First-principles data

Task: estimate the r2SCAN+U result for K2CoO3 [Cmcm, orthorhombic].
Answer: magnetization M 0.0 μB/atom

Q: What does r2SCAN+U give for TlBaSrYCu2O7 [Pm]?
A: The magnetization M is 0.0 μB/atom.

Task: estimate the r2SCAN meta-GGA result for Y3Zn3Al2 [Cmcm, orthorhombic].
Answer: magnetization M 0.1 μB/atom

Task: estimate the r2SCAN+U result for CsSrFeF6 [Imma].
Answer: magnetization M 0.0 μB/atom

Task: estimate the r2SCAN meta-GGA result for Ti5TaPt2 [P-4m2].
Answer: magnetization M 0.0 μB/atom

Q: What does r2SCAN+rVV10 give for Ni2VTeSe2 [P2_1/m, monoclinic]?
A: The magnetization M is 0.0 μB/atom.

Task: estimate the r2SCAN meta-GGA result for Cd6RhO8 [Fm-3m, cubic].
Answer: magnetization M 0.1 μB/atom

Q: What does r2SCAN+rVV10 give for NaLi2PuBr6 [R3]?
A: The magnetization M is 0.5 μB/atom.

Task: estimate the r2SCAN+U result for FeMoO4F [C2/c, monoclinic].
Answer: magnetization M 0.0 μB/atom

Task: estimate the r2SCAN meta-GGA result for Sc12Ni6Sn [Im-3, cubic].
Answer: magnetization M 0.1 μB/atom

Q: What does r2SCAN meta-GGA give for BaFeRuAs2 [I-4m2, tetragonal]?
A: The magnetization M is 0.0 μB/atom.

Task: estimate the r2SCAN+U+rVV10 result for RbSrTiCl6 [Cc].
Answer: magnetization M 0.1 μB/atom

Task: estimate the r2SCAN+rVV10 result for UTi3S8 [C2/m, monoclinic].
Answer: magnetization M 0.2 μB/atom

Task: estimate the r2SCAN+rVV10 result for Y2CoC [Immm, orthorhombic].
Answer: magnetization M 0.0 μB/atom

Q: What does r2SCAN meta-GGA give for MoCr2Pd9 [P4/mmm, tetragonal]?
A: The magnetization M is 0.0 μB/atom.

Q: What does r2SCAN meta-GGA give for TiVMn [Amm2, orthorhombic]?
A: The magnetization M is 0.2 μB/atom.

Task: estimate the r2SCAN+U result for NiNpSn2O8 [Cmmm, orthorhombic].
Answer: magnetization M 0.0 μB/atom

Q: What does r2SCAN+U give for BaSr3Mn4O12 [P-6m2, hexagonal]?
A: The magnetization M is 0.0 μB/atom.

Q: What does r2SCAN meta-GGA give for AgFe2S3 [P2_1/c, monoclinic]?
A: The magnetization M is 0.0 μB/atom.

Task: estimate the r2SCAN+U result for SrLaTi2O6 [Pc, monoclinic].
Answer: magnetization M 0.1 μB/atom

Task: estimate the r2SCAN meta-GGA result for Zr2Fe2Co2GaAl [P-4m2, tetragonal].
Answer: magnetization M 0.0 μB/atom

Task: estimate the r2SCAN meta-GGA result for NiIr2Ga3 [P-3m1, trigonal].
Answer: magnetization M 0.0 μB/atom

Task: estimate the r2SCAN meta-GGA result for W3CrB2 [Fmm2].
Answer: magnetization M 0.3 μB/atom

Q: What does r2SCAN meta-GGA give for Hf4FeZn [P4/mcc]?
A: The magnetization M is 0.0 μB/atom.

Task: estimate the r2SCAN meta-GGA result for V5Cu4Si4 [I4/m, tetragonal].
Answer: magnetization M 0.0 μB/atom

Q: What does r2SCAN+rVV10 give for Sr2LaInN [P4/mmm, tetragonal]?
A: The magnetization M is 0.0 μB/atom.

Q: What does r2SCAN meta-GGA give for Nb6VZn [I4/mmm, tetragonal]?
A: The magnetization M is 0.0 μB/atom.

Task: estimate the r2SCAN meta-GGA result for Ce4Si2O7Se3 [I4_1/amd, tetragonal].
Answer: magnetization M 0.0 μB/atom

Q: What does r2SCAN meta-GGA give for La2CrSi2 [C2/m, monoclinic]?
A: The magnetization M is 0.0 μB/atom.

Q: What does r2SCAN+U give for KAg2FeV2O8 [P-3]?
A: The magnetization M is 0.0 μB/atom.

Task: estimate the r2SCAN+U result for AgCr2O6 [P-1].
Answer: magnetization M 0.1 μB/atom

Q: What does r2SCAN meta-GGA give for ThPa2Pu3P6 [C2/m, monoclinic]?
A: The magnetization M is 1.3 μB/atom.